Simulation summary

At the HSEsol level, Au substituting for Ti in Ti2Ag (I4/mmm) (substitution level 1/18) shows a density of states within about 0.4 eV of the Fermi level of 0.469 states/eV per atom. According to PBE0, Al substituting for Ga (site 1 of 3) in InGa2As3 (Pmm2) (1 in 8) has a calculated widest gap near the Fermi level of 1.604 eV and a calculated gap between filled and empty levels of 1.604 eV. According to hybrid DFT (HSE06), a neutral O vacancy (next to 5 Ca and 1 Zn) in Ca3ZnO4 (Cmmm) (32-atom cell) has a calculated widest gap near the Fermi level of 2.623 eV and a calculated gap between filled and empty levels of 2.623 eV. At the SCAN+rVV10 level, the (11-20) facet of CsCdTlCl6 (P312) (13.6 Å thick) shows an ionization potential of 7.55 eV. At the DFT-PBEsol level, a neutral Ru vacancy in LaYRu4 (F-43m) (24-atom supercell, referenced to the pure elements) shows a defect formation energy of 1.29 eV. According to DFT-PBEsol, W2Pd12InGa (I4/mmm) has an energy of formation of -0.28 eV per atom. According to MACE-MPA-0+D3(BJ) (machine-learned potential), Na5AsO4Te (P4/nmm) has an elastic constant C44 of 17.42 GPa, a highest zone-centre vibration of the computed cell of 822.4 cm⁻¹, a Poisson's ratio (Hill average) of 0.296, a longitudinal speed of sound in a polycrystal of 4.296 km/s, a transverse speed of sound in a polycrystal of 2.311 km/s and an elastic Debye temperature of 284.2 K. According to DFT (r2SCAN), the (001) facet of RuGeSi (P4/nmm) (16.1 Å thick) has a density of states within about 0.2 eV of the Fermi level of 0.381 states/eV per atom. At the DFT-PBEsol level, the (001) facet of La3Co (Pnma) (6.5 Å thick) shows a density of states within about 0.2 eV of the Fermi level of 1.451 states/eV per atom. According to DFT-PBEsol, the (100) facet of CoPd2 (C2/m) (19.4 Å thick) has a surface energy of 2.10 J/m². At the DFT-PBEsol level, a neutral Sn vacancy in BeZnSn2As4 (I-42m) (32-atom supercell) shows a calculated gap between filled and empty levels of 0.000 eV. At the optB88-vdW level, neutral antisite Ru on the Ga sublattice in YRu2Ga2B (P4/mmm) (24-atom supercell, referenced to the pure elements) (remark: doubtful: it includes the strain energy of another functional's geometry) shows a defect formation energy of 1.93 eV. According to DFT-PBEsol, Mn substituting for Sc in MgSc2Si2 (P4/mbm) (substitution level 1/12) has a substitution energy of 2.43 eV. According to r2SCAN+D3(BJ), Y substituting for Nb in 2H-niobium disulfide (substitution level 1/8) has a lattice constant a of 3.394 Å, a lattice constant c of 11.98 Å, a mean distance from the doped site to its 6 nearest neighbours of 2.635 Å and a change in volume per atom of 4.004 %. At the rVV10 level, a neutral Sb interstitial in Bi4Sb2SeTe8 (P3m1) (45-atom cell, from the pure elements) shows a defect formation energy of 2.11 eV. At the HSE06@PBE level, the (110) surface of chalcopyrite AgGaS2 (I-42d) (4.0 Å film) shows an electron affinity of 3.45 eV. According to hybrid DFT (HSE06), the (010) facet of BiSO3F (P2_1/m) (3.5 Å thick) has a calculated band gap of 3.24 eV. According to DFT-PBEsol, the (11-20) facet of K2AgCoH6 (P-3m1) (11.2 Å thick) has an electron affinity of 2.17 eV. At the HSE06+BSE level, zircon lutetium orthovanadate (remark: doubtful) shows a binding energy of the lowest direct exciton of 1.076 eV. According to hybrid DFT (HSE06), BaSrAgB2S6 (Cm) (remark: doubtful: it includes the strain energy of another functional's geometry) has an energy of formation of -1.06 eV per atom. At the DFT (r2SCAN) level, Cd2HgZn2S5 (Cm) shows an energy of formation of -0.74 eV per atom. At the r2SCAN+SOC level, the (0001) facet of Mg2In7 (P-31m) (7.3 Å thick) (remark: doubtful: the k-mesh, or the interpolation on it, may be too coarse) shows a density of states within about 0.2 eV of the Fermi level of 0.464 states/eV per atom. At the DFT (r2SCAN) level, Zr5Ge3N (P63/mcm) shows a density of states within about 0.4 eV of the Fermi level of 0.430 states/eV per atom. At the DFT (r2SCAN) level, the (010) facet of Tl2HgSe2 (Pbam) (22.8 Å thick) shows a mean distance to the nearest neighbour of 2.716 Å, a distance between the film's outermost nuclei of 21.43 Å and a shortest distance between two atoms of 2.438 Å. According to DFT-PBEsol, neutral antisite At on the Sr sublattice in Sr2PAt (R-3m) (28-atom supercell) has a net spin moment of the cell of 0.999 μB and a largest spin moment on one atom of 0.183 μB. At the HSE12 level, a (110) film of MnFe3PtPd (about 8 Å thick (on the ordered crystal's own axes)) shows a net moment of 2.41 μB per atom. At the B1WC level, Ca3InN3 (Cmcm) shows a calculated widest gap near the Fermi level of 1.022 eV and a calculated gap between filled and empty levels of 1.022 eV. At the DFT-PBEsol level, YSc2Al (P4mm) shows an elastic Debye temperature of 341.3 K. At the MS-PBEl level, the (10-10) facet of Cr2Al (P-3m1) (14.1 Å thick) shows a work function of 3.76 eV. At the DFT (r2SCAN) level, MoInO4 (P2_1/c) (remark: doubtful: it includes the strain energy of another functional's geometry) shows an energy of formation of -1.95 eV per atom. At the DFT-PBEsol level, Mg3TiCo4 (P4/mmm) shows a density of states within about 0.4 eV of the Fermi level of 1.155 states/eV per atom. At the SOGGA level, Zr2AuHg (Fmmm) shows a calculated band gap of 0.00 eV.